DFT results

When vanadium (V, which isn't a vacancy) on Al's site in wurtzite AlN in P63mc (charge +1, spin 1/2, about Cs symmetry, nucleus: Al with 4 N at 1.87 to 1.92 Å, 3.15 Å from the atom with the most spin, mean of 2 alike) is calculated with r²SCAN on HSE06 geometries (remark: sensitive to the k-mesh), the ²⁷Al quadrupolar coupling constant is 3.51 MHz and the local spin population from Voronoi analysis is 0.005 electrons.